Calculated properties

Na/F co-doped SrHfO3 perovskite (1 Na replacing Sr and 1 F replacing O per 8 f.u.), cell relaxed to zero stress, most favorable configuration found, in space group Pm, pseudocubic coordinate system with a ≤ b ≤ c / PBEsol on r²SCAN+rVV10 geometries (remark: not checked against measurements) / mean Born effective charge of Hf along a 5.79 e / mean Born effective charge of Hf along b 5.48 e / mean Born effective charge of Hf along c 5.72 e / mean Born effective charge of O along a -2.77 e / mean Born effective charge of O along b -2.60 e / mean Born effective charge of O along c -2.76 e